First-principles data

We ran optB88-vdW//r2SCAN+rVV10 on the reaction Hf(NMe2)4 → C8H23HfN4* + H* (by C-H scission; Hf(NMe2)4 = tetrakis(dimethylamido)hafnium) at a full inhibitor layer of butanal (bound by butanal → C4H7O* + ½ H2; 3.8 per nm²), less one molecule per cell, on pristine Ru(0001) (1.57 nm² cell) (remark: not checked against measurements) and found that its ΔE‡ relative to the separated reactants is -0.40 eV, its transition-state energy relative to the adsorbed state is 0.48 eV, its shift of the transition-state energy by the inhibitor, inhibited less uninhibited surface, each at its best site is 2.33 eV and its reaction energy to the adsorbed products, relative to the separated reactants is -0.94 eV.
We ran optB88-vdW//r2SCAN+rVV10 on the reaction Ru(tmm)(CO)3 → Ru(tmm)(CO)2* + CO (Ru(tmm)(CO)3 = tricarbonyl(trimethylenemethane)ruthenium) at a full inhibitor layer of trimethoxy(phenyl)silane (bound by SiPh(OMe)3 + H* → SiC8H11O2* + CH4O; 2.1 per nm²) on a-SiO₂ slab with 4.1 surface OH per nm² (1.45 nm² cell) (remark: not checked against measurements; one patch of a glass that a learned potential made; the slab has a lower form) and found that its ΔE‡ relative to the separated reactants is 1.60 eV, its transition-state energy relative to the adsorbed state is 2.45 eV, its shift of the transition-state energy by the inhibitor, inhibited less uninhibited surface, each at its best site is 0.90 eV, its reaction energy to the adsorbed products, relative to the separated reactants is 1.26 eV and its ΔEr for non-interacting reactants going to non-interacting products is 1.50 eV.
When the reaction O-H* + MoO2Cl2 → O-MoO2Cl* + HCl at a full inhibitor layer of 1,2,4-triazole (bound by triazole + OH* → C2H2N3* + H2O; 2.7 per nm²), less one molecule per cell, on a-Al₂O₃ slab with 7.2 surface OH per nm² (1.11 nm² cell) is calculated with HSE06-D3(BJ)//r2SCAN+rVV10 (remark: not checked against measurements; one patch of a glass that a learned potential made; the slab has a lower form), the ΔE‡ relative to the separated reactants is -0.85 eV, the transition-state energy relative to the adsorbed state is 0.70 eV and the ΔEr for non-interacting reactants going to non-interacting products is -0.88 eV.
When the reaction O-H* + Hf(NEtMe)4 → O-Hf(NEtMe)3* + HNEtMe (Hf(NEtMe)4 = tetrakis(ethylmethylamido)hafnium) at a full inhibitor layer of trimethoxy(propyl)silane (bound by Si(nPr)(OMe)3 + H* → SiC5H13O2* + CH4O; 2.5 per nm²), less one molecule per cell, on a-HfO₂ slab with 6.7 surface OH per nm² (1.19 nm² cell) is calculated with r2SCAN+rVV10 (remark: not checked against measurements; one patch of a glass that a learned potential made), the ΔE‡ relative to the separated reactants is 0.31 eV, the shift of the transition-state energy by the inhibitor, inhibited less uninhibited surface, each at its best site is 2.47 eV, the reaction energy to the adsorbed products, relative to the separated reactants is -0.76 eV and the ΔEr for non-interacting reactants going to non-interacting products is -0.56 eV.
When the reaction [C6H5N]H* + HfCp2Cl2 → [C6H5N]Hf(C5H5)2Cl* + HCl (HfCp2Cl2 = dichlorobis(cyclopentadienyl)hafnium) at a full inhibitor layer of aniline (bound by aniline → C6H6N* + ½ H2; 2.0 per nm²) on bare W(110) (1.48 nm² cell) is calculated with optB88-vdW//r2SCAN+rVV10 (remark: not checked against measurements; from a constrained structure, not a true saddle), the ΔE‡ relative to the separated reactants is -0.03 eV and the transition-state energy relative to the adsorbed state is 1.06 eV.
We ran HSE06-D3(BJ)//r2SCAN+rVV10 on the reaction N-H* + Ru(PhEt)(Et-chd) → N-Ru(PhEt)(Et-chd·H)* (Ru(PhEt)(Et-chd) = (1-ethyl-1,4-cyclohexadiene)(ethylbenzene)ruthenium) on amorphous Si3N4 with 4.3 NH2 and 4.3 NH per nm² (1.16 nm² cell) (remark: r2SCAN+rVV10 missed its lab check on barriers; a lower path may exist; its edge-sharing tetrahedra may be unusually reactive; one patch of a glass that a learned potential made; the slab has a lower form) and found that its ΔE‡ relative to the separated reactants is 0.88 eV.